Computed values

- Cs₂TiCl₄Br₂ (space group C2/m): vdW-DF2 (remark: doubtful) hole effective mass (harmonic mean over directions) 2.759 m0
- Ga4Al3P4As3 (space group R3m): r2SCAN+rVV10+SOC hole effective mass (harmonic mean over directions) 0.261 m0
- AlVO4 (space group C2/m): PBEsol (remark: doubtful: two programs disagree under PBEsol) hole effective mass (harmonic mean over directions) 4.065 m0
- CaInFeF6 (space group P312): LDA hole effective mass (harmonic mean over directions) 1.369 m0, largest on-site spin moment 4.051 μ_B
- K3RbCdAs2 (space group R3m): r2SCAN hole effective mass (harmonic mean over directions) 1.922 m0
- Na₂AcYTe₂S₂ (space group P2/m): PBEsol (remark: doubtful) hole effective mass (harmonic mean over directions) 0.518 m0
- KNaLiVTe₄ (space group I4̄): r2SCAN hole effective mass (harmonic mean over directions) 0.862 m0
- RbNa₂TaSe₄ (space group I4̄2m): optB88-vdW hole effective mass (harmonic mean over directions) 1.049 m0
- SnSi5C6 (space group P1): LDA (remark: doubtful: the gap is so narrow that the bands may be inverted) hole effective mass (harmonic mean over directions) 0.454 m0
- ZrAs₂O₆F₂ (space group P3̄m1): optB86b-vdW (remark: doubtful) hole effective mass (harmonic mean over directions) 2.412 m0
- Cs3K3TeS2Se3 (space group R3): r2SCAN hole effective mass (harmonic mean over directions) 3.212 m0, frequency of the highest optical mode at Γ in the computed cell 369.2 cm-1
- Ca3GeS4 (space group Pmm2): mBJ hole effective mass (harmonic mean over directions) 0.543 m0
- SrCd2TeO6 (space group R-3): PBEsol (remark: doubtful) hole effective mass (harmonic mean over directions) 2.989 m0
- Ca₃BeN₂O (space group P4/mmm): PBEsol hole effective mass (harmonic mean over directions) 0.697 m0, shear modulus (VRH average) 49.72 GPa, E_VRH 127.7 GPa, elastic stiffness coefficient c11 189.8 GPa, elastic stiffness coefficient c12 45.58 GPa
- NaLiPd3O4 (space group Imm2): HISS hole effective mass (harmonic mean over directions) 0.672 m0, frequency of the highest optical mode at Γ in the computed cell 676.5 cm-1
- HgPb₂I₄ (space group C2/m): vdW-DF3-opt2 hole effective mass (harmonic mean over directions) 0.653 m0
- ScAgS₂ (space group P4̄2₁m): vdW-DF-C09 hole effective mass (harmonic mean over directions) 0.588 m0
- MgZn₂Se₃ (space group I4̄m2): optPBE-vdW hole effective mass (harmonic mean over directions) 0.310 m0, shear modulus (VRH average) 21.82 GPa, E_VRH 57.36 GPa, elastic stiffness coefficient c11 87.79 GPa, elastic stiffness coefficient c12 24.36 GPa
- ZrAuGa (space group F4̄3m): r2SCAN hole effective mass (harmonic mean over directions) 0.557 m0, shear modulus (VRH average) 54.46 GPa, E_VRH 143.3 GPa, elastic stiffness coefficient c11 179.7 GPa, elastic stiffness coefficient c12 104.0 GPa
- MgZnCdHgSe₄ (space group I4̄): r2SCAN hole effective mass (harmonic mean over directions) 0.274 m0, frequency of the highest optical mode at Γ in the computed cell 275.2 cm-1, mixing enthalpy with respect to I4̄2m Mg₂CdHgSe₄ and I4̄2m Zn₂CdHgSe₄ 0.976 meV atom⁻¹
- YSc3GaN5 (space group R3m): PBEsol (remark: doubtful: the gap is so narrow that the bands may be inverted) hole effective mass (harmonic mean over directions) 0.622 m0
- CdGa₄P₄Se (space group R3m): r2SCAN+D3(BJ)-ATM hole effective mass (harmonic mean over directions) 0.261 m0
- RbNaPtH2 (space group R3m): PBEsol (remark: doubtful: two programs disagree under PBEsol) hole effective mass (harmonic mean over directions) 5.236 m0
- ScInAl₂N₄ (space group C2/m): PBEsol (remark: doubtful) hole effective mass (harmonic mean over directions) 0.529 m0
- ZnSiGeO₅ (space group C2/c): AK13 (remark: doubtful) hole effective mass (harmonic mean over directions) 3.042 m0
- Cs₄PdPtH₄ (space group Cmmm): r2SCAN hole effective mass (harmonic mean over directions) 0.973 m0, frequency of the highest optical mode at Γ in the computed cell 1977 cm-1, mixing enthalpy with respect to I4/mmm Cs₂PdH₂ and I4/mmm Cs₂PtH₂ -0.450 meV atom⁻¹
- Ca3SeO6 (space group R-3): r2SCAN hole effective mass (harmonic mean over directions) 2.312 m0
- Ca₃PbF₈ (space group Pm3̄m): rSCAN hole effective mass (harmonic mean over directions) 2.277 m0
- CaTlInBr4 (space group Cm): PBEsol hole effective mass (harmonic mean over directions) 1.318 m0, shear modulus (VRH average) 7.03 GPa, E_VRH 17.46 GPa, frequency of the highest optical mode at Γ in the computed cell 201.8 cm-1, mixing enthalpy with respect to C2/m CaTl₂Br₄ and C2/m CaIn₂Br₄ 0.830 meV atom⁻¹, Poisson's ratio (Hill) 0.242
- B₄NP₂As (space group Pmm2): r2SCAN hole effective mass (harmonic mean over directions) 0.287 m0
- KTlAu4Nb2S8 (space group Pm): PBEsol hole effective mass (harmonic mean over directions) 0.813 m0
- CaInO₂Br (space group C2/m): MN15-L (remark: doubtful) hole effective mass (harmonic mean over directions) 2.613 m0